DFT results

When Mo2Co3Si4 (molybdenum cobalt silicide) in Imm2 is calculated with r²SCAN, the volume is 13.5 Å³/atom.